Computed values

Calculations on Y2CoSe4 (Fd-3m) with r2SCAN+rVV10 yield a mass density of 4.99 g/cc and a cohesive energy Ec of 5.07 eV per atom.
Calculations on blossite (Cu2V2O7) with r2SCAN+U yield a formation energy of -1.8 eV per atom.
Calculations on ScNiZn3Bi4 (R3m) with r2SCAN+rVV10 yield an atomic volume of 26 Å³/atom.
Calculations on Fe3Co4Al (P4/mbm) with r²SCAN yield a mass density of 7.80 g/cc, a formation energy ΔEcp relative to the most competing phases of 9 meV atom⁻¹, a cohesive energy Ec of 4.86 eV per atom and a DOS at EF of 0.16 per eV per atom.
With r2SCAN+rVV10, we obtain for Ti5As2 (Pmc21) a formation energy of -0.8 eV per atom.
Calculations on Cs5Se2I (I4/mcm) with diffusion Monte Carlo on cohesion (with LDA's fixed nodes) yield an atomisation energy per atom calculated with diffusion QMC of 2.71 eV per atom.
With r2SCAN+rVV10, we obtain for BiMnRhSe4 (R3m) an atomic volume of 22 Å³/atom.
Calculations on PtGa2SiS6 (P-4) with r2SCAN+rVV10 yield an atomic volume of 21 Å³/atom.
Calculations on Pa3N4 (I-43d) with r²SCAN yield a mass density of 12.95 g/cc, a cohesive energy Ec of 7.07 eV per atom and a DOS at EF of 0.946 per eV per atom.
With r2SCAN+rVV10, we obtain for NiAu4S3 (P1) a formation energy of -0.1 eV per atom.
Calculations on Cu5Se3 (P21) with r2SCAN+rVV10 (remark: the magnetic order is undecided) yield a largest site-resolved magnetic moment of 0.11 μ_B, a spontaneous magnetization of 0.05 T, an absolute value of the spin polarization at EF of 14 % and an energy of the lowest non-ferromagnetic order relative to the ferromagnetic state of 1 meV per magnetic atom.
With r²SCAN, we obtain for Ag2BeSiO4 (I-4) a formation energy of -1.9 eV per atom.
Calculations on FeSi3P5 (P1) with r2SCAN+rVV10 yield a mass density of 3.46 g/cc, a formation energy ΔEcp relative to the most competing phases of 100 meV atom⁻¹, a cohesive energy Ec of 4.31 eV per atom and a DOS at EF of 0.36 per eV per atom.
Calculations on Zr3Ti3Cr6Ge5Si (P-62m) (double counting: fixed, bands: pbesol, kelvin: 600) with PBEsol+DMFT at 600 K with a fixed double counting yield a magnetic-ion share of the DMFT DOS at the gap edge where that share is smaller (0 if gapless or if a wide band sets the gap) of 0.00 %.
Calculations on hexagonal GeO2 with r2SCAN+rVV10 yield a mass density of 4.39 g/cc and a cohesive energy Ec of 5.05 eV per atom. When GeO2 (P3121) is measured, the density is 4.228 g/cm³ (α-quartz type, 298 K) and the cohesive energy is 4.9094 eV per atom (hexagonal, 0 K).
With r²SCAN, we obtain for Cs14(Te3)(PO4)4 (P1) a mass density of 4.59 g/cc and a formation energy ΔEcp relative to the most competing phases of 30 meV atom⁻¹.
Calculations on Mg2Sc2Te5 (Cm) with r2SCAN+rVV10 yield a formation energy of -1.2 eV per atom.
Calculations on Fe2AlSb (P-3m1) with r2SCAN+rVV10 yield a formation energy ΔEcp relative to the most competing phases of 31 meV atom⁻¹ and a DOS at EF of 0.36 per eV per atom.
With r2SCAN+D4, we obtain for Bi2ZnTiO6 (P312) a formation energy of -1.9 eV per atom.
Calculations on a (210) slab of ScMnAu4 (P4/mmm) with r²SCAN yield a γ_surf of 1.3 J m-2.
Calculations on Sm2Au9Al14 (I4/mmm) with r²SCAN (remark: 4f moments left out) yield a magnetization M of 0.0 μB/atom.
With r²SCAN, we obtain for LaCr3 (I4/mmm) a formation energy of 0.1 eV per atom.
With r2SCAN+rVV10, we obtain for Bi4O5S (P-1) an atomic volume of 18 Å³/atom.
Calculations on Cu2AgP2 (P1) with r2SCAN+rVV10 yield an atomic volume of 15 Å³/atom.